Calculated properties

compound; space group; method; remark; E_f [eV atom⁻¹]; lab value
Mn4AuSn5; P4/mmm; DFT (r2SCAN); doubtful: it includes the strain energy of another functional's geometry; 0.3; -
CuMoO4; C2/c; DFT (r2SCAN); -; -1.7; CuMoO4 (P-1): formation enthalpy -225 kcal/mol (298 K)
GaB4NP4; R3m; DFT (r2SCAN); -; -0.1; -
Al5N2As2Sb; R3m; hybrid DFT (HSE06); doubtful: it includes the strain energy of another functional's geometry; -0.4; -
K2ScH5; P4/mmm; DFT (r2SCAN); -; -0.3; -
CsNa2P; R-3m; hybrid DFT (HSE06); -; -0.3; -
Pb5Se4Te; R3m; SevenNet-0 (machine-learned potential); -; -0.4; -
LiFeO3; R-3; LAK; doubtful: it includes the strain energy of another functional's geometry; -1.6; -